Computed values

formula & symmetry & system & theory & remark & result \\
\hline
SrNbIr(100) surface & P4/nmm & 9.1 Å thick film & r²SCAN & - & E$_{vac}$ − E$_F$ 3.21 eV \\
ordered GeS$_{0.5}$Te$_{0.5}$(100) surface & P2$_1$/m & 5.8 Å thick film & HSEsol+SOC & doubtful: the cell's symmetry or starting geometry may have kept it from a lower structure & ionization energy 4.57 eV \\
CaAuZn$_2$ & - & thin film exposing the (010) face, with a thickness of about 10 Å, orientation given in the ordered crystal's own axes & r²SCAN & - & E$_{vac}$ − E$_F$ 2.85 eV \\
Ga$_3$Al$_3$PAs$_5$ & Pm & neutral interstitial Al, 24-atom host supercell, chemical potentials taken from the elemental phases & MACE-MPA-0 (machine-learned potential) & - & defect formation energy 1.84 eV \\